Computed values

## trigonal C2SiZr (P3m1), (0001) biaxial strain, ε_∥ = +2.4%, ε_⊥ = 0
r2SCAN0 results
calculated band gap: 2.4 eV